HSE06 predicts that a P interstitial in Si₂CN₄ (Aea2, no. 41) (remark: a lower state may be missing; the host's gap may be too narrow; this method missed its lab check) has a transition level (+/3+) above Ev of 0.92 eV, a transition level (+/3+) below Ec of 4.87 eV, a donor level (0/+) above Ev of 2.28 eV, a donor level (0/+) below Ec of 3.50 eV, an acceptor level (-/0) above Ev of 2.74 eV and an acceptor level (-/0) below Ec of 3.04 eV.
r2SCAN+rVV10 with HSE06 band edges predicts that a Si interstitial in ordered Mg₀.₇₅Cd₀.₂₅Te (P-43m, no. 215) (an ordered alloy) (remark: a lower state may be missing; spin-orbit coupling matters here, and is left out; a charge may not be stable; the host's gap may be too narrow) has a double acceptor level (2-/-) above Ev of 2.73 eV and a double acceptor level (2-/-) below Ec of 0.02 eV.
r2SCAN predicts that the H-Y pair (Hᵢ–Y_{Zr}) in ordered Hf₀.₅Zr₀.₅O₂ (Pc, no. 7) (net spin 1 μB at charge -1 and 0 μB at charge -2, in a metastable form at charge -1) (remark: one charge is never the lowest (negative U); this method missed its lab check) has a double acceptor level (2-/-) above Ev of 1.70 eV and a double acceptor level (2-/-) below Ec of 2.76 eV.
r2SCAN gives an Co atom inserted into amorphous La₂O₃ (mean over cells' lowest sites) (remark: not checked against measurements; a learned potential made the glass; charge or spin leaves the guest in some cells; an electronic state is unsure) a triple donor level (2+/3+) above Ev of 0.63 eV.
r2SCAN+rVV10 on r2SCAN geometries predicts that an Ni atom inserted into amorphous AlN (mean over cells' lowest sites) (remark: not checked against measurements; a learned potential made the glass) has a double donor level (+/2+) above Ev of 0.37 eV and a donor level (0/+) above Ev of 1.13 eV.
HSE06 predicts that Au on Te's site in alpha-TeO2 (P41212) (remark: spin-orbit coupling matters here, and is left out; less sure for a partly filled d or f shell; an unsure finite-size correction; the carriers may be the host's own; a charge may not be stable; the host's gap may be too narrow) has a transition level (5-/3-) above Ev of 3.64 eV and a transition level (5-/3-) below Ec of 0.55 eV.
HISS predicts that the H-Ba pair (Hᵢ–Ba_{Hf}) in baddeleyite-type HfO₂ (net spin 1 μB at charge 0 and 0 μB at charge -1, in a metastable form at charge -1) (remark: one charge is never the lowest (negative U); this method missed its lab check) has an acceptor level (-/0) above Ev of 1.83 eV and an acceptor level (-/0) below Ec of 4.74 eV.
r2SCAN predicts that an extra Co atom in amorphous SiOₓ with x = 1.75 (mean over cells' lowest sites) (remark: not checked against measurements; the glass is a bond-switching model) has a double donor level (+/2+) above Ev of 0.43 eV, a donor level (0/+) above Ev of 2.27 eV and an acceptor level (-/0) above Ev of 3.38 eV.
HSE06 predicts that a Ca substitutional on Ti in anatase (TiO₂) (remark: the host's gap is unsure) has a donor level (0/+) above Ev of 0.98 eV, a donor level (0/+) below Ec of 2.69 eV and a transition level (2-/0) above Ev of 1.32 eV.
r2SCAN+rVV10 with spin–orbit coupling gives Si_S point defect in suspended monolayer 1T-ZrS₂ (remark: one charge is never the lowest in HSE06 (negative U); such values missed their lab check) a double acceptor level (2-/-) above Ev of 1.57 eV, a double acceptor level (2-/-) below Ec of -0.08 eV and an ε(-1/-2) − E_vac of -5.19 eV.
HSE06 predicts that the P-Mg pair (P_{C}–Mg_{Si}) in 4H-SiC (in its lowest form at each charge) (remark: not checked against measurements) has an acceptor level (-/0) above Ev of 0.92 eV, a shift per unit pressure of the (0/-1) defect level measured from the valence band edge, ET − EV of 3 meV/GPa and a ∂(E_CBM − ε(0/-1))/∂P of -1 meV/GPa.
DD-r2SCAN gives the H-Sn pair (Hᵢ–Sn_{C}) in C (Fd-3m, no. 227) (net spin 1 μB at charge 0 and 0 μB at charge -1) (remark: the pair isn't bound at some charges) an acceptor level (-/0) above Ev of 3.98 eV and an acceptor level (-/0) below Ec of 1.60 eV.